{"compound": "the transition state of the gas-phase silylation WBr5 + Si2H6 → W(SiH3)Br4 + SiH3Br", "system": "doublet path", "method": "ωB97X-D3(BJ)", "W-Br distance (breaking bond) [Å]": 2.50, "W-Br Mayer bond order (breaking bond)": 0.88, "Si-Si distance (breaking bond) [Å]": 2.86, "Si-Si Mayer bond order (breaking bond)": 0.22, "W-Si distance (forming bond) [Å]": 2.64, "W-Si Mayer bond order (forming bond)": 0.71}